Computed values

GGA-PBEsol gives a Li atom occupying a Zn lattice site (next to 3 Pd) in Zn2CuPdBa4 [P-6m2] (1 out of 8) a substitution energy of 0.44 eV.

r²SCAN gives the (10-10) facet of Ni2TiSi6 [P-3m1] (film thickness 12.8 Å) an electronic density of states near the Fermi level (within about 0.2 eV) of 0.330 states/eV per atom.

GGA-PBEsol gives the (0001) surface of Mn3Sn [P63/mmc] (8.5 Å film) a surface energy of 1.95 J m⁻².

GGA-PBEsol gives a Se atom occupying a Cl lattice site (next to 1 Au) in AuCuCs2Cl6 [I4/mmm] (1 out of 18) a substitution energy of 2.00 eV.

HSE predicts that Sr2Ba2PBr5 [Immm] has a ρ of 3.992 g/cm^3, a ⟨dNN⟩ of 3.129 Å, an a-axis lattice constant of 4.657 Å, a unit cell dimension b of 8.580 Å, a c of 18.33 Å and a mean nearest-neighbour (NN) distance of strontium for a coordination number of 6 of 3.137 Å.

r²SCAN gives a Ge atom occupying a Ga lattice site in AlGaMgO4 [C2/m] (1 out of 6) a substitution energy of 3.25 eV.

r²SCAN gives the (010) facet of FeCaBaN2 [C2/m] (film thickness 4.9 Å) (remark: not the ground state) an electron affinity χ of 2.57 eV.

PET-OMAD-S (machine-learned potential) gives the (110) surface of ScPt5Zn4 [P4/mmm] (6.1 Å film) a surface energy of 1.53 J m⁻².

r²SCAN predicts that SrBe2P2 [I4/mmm] has a volume of 16.8 Å3/atom.

HSEsol gives the (11-20) facet of AlIrBaO6 [P312] (film thickness 7.6 Å) a calculated minimum direct band gap of 1.040 eV.

DFT-LDA gives the (110) facet of Pt3Rh [P4/mmm] (film thickness 5.8 Å) an electron work function of 5.72 eV.

r²SCAN+SOC predicts that a neutral C vacancy (site 1 of 5) in Hf2Zr2MoC5 [R3m] (30-atom cell, from the pure elements) (remark: doubtful: it includes the strain energy of another functional's geometry) has a defect formation enthalpy ΔHf of 1.26 eV.

HSE gives a neutral O monovacancy (4-fold site) in ZnBaS2O8 [P-3] (36-atom simulation cell, with respect to the elemental phases) a defect formation enthalpy ΔHf of 3.09 eV.

mBEEF gives a (110)-cut slab of NiCo4 (slab thickness ca. 8 Å, Miller indices {210} in the underlying cubic lattice, Ru substitution at the outermost Co positions) an electronic density of states near the Fermi level (within about 0.2 eV) of 0.743 states/eV per atom, a degree of spin polarisation around EF of -48.61 % and a maximum local spin moment of 1.984 Bohr magnetons.

r²SCAN predicts that a neutral C monovacancy (next to 3 Mo and 3 Zr) in MoTa2Zr2C5 [C2/m] (30 atoms/cell) has an electronic density of states near the Fermi level (within about 0.4 eV) of 0.323 states/eV per atom.

r²SCAN predicts that Sr2MoAgO6 [C2/m] has a ρ of 5.751 g/cm^3, a ⟨dNN⟩ of 2.047 Å, an a-axis lattice constant of 10.21 Å, a unit cell dimension b of 5.562 Å, a c of 5.648 Å and a β (conventional cell) of 121.2 degrees.

GGA-PBEsol gives Cu4Co3 [R-3m] an electronic density of states near the Fermi level (within about 0.4 eV) of 0.909 states/eV per atom, a degree of spin polarisation around EF of -59.40 % and a maximum local spin moment of 1.582 Bohr magnetons.

rVV10 gives the (0001) surface of Pt2Te [P63/mmc] (4.3 Å film) an electronic density of states near the Fermi level (within about 0.2 eV) of 0.704 states/eV per atom.

r²SCAN predicts that a neutral C monovacancy (site 2 of 4) in Ti5NbC6 [P2/m] (24 atoms/cell) has an electronic density of states near the Fermi level (within about 0.4 eV) of 0.250 states/eV per atom.

GGA-PBEsol gives Li substituting for Ta in TaCo2 [Fd-3m] (1 in 8) (remark: doubtful) a net spin magnetisation per cell of 6.015 Bohr magnetons.

r²SCAN gives the (110) facet of Pt2NbMg [P4/mmm] (film thickness 4.0 Å) a surface energy of 1.98 J m⁻².

r²SCAN predicts that CrRh2 [P-62m] has an a-axis lattice constant of 7.096 Å, a c of 2.678 Å, a ρ of 10.99 g/cm^3, a ⟨dNN⟩ of 2.525 Å and a minimum interatomic distance of 2.501 Å.

HSE gives a neutral Pa vacancy in Pa3P4 [I-43d] (28-atom cell, Pa-rich) (remark: doubtful: it includes the strain energy of another functional's geometry) a defect formation enthalpy ΔHf of 4.00 eV.

GGA-PBEsol gives the (100) facet of Co5Nb [Cmmm] (film thickness 5.3 Å) a surface energy of 3.04 J m⁻².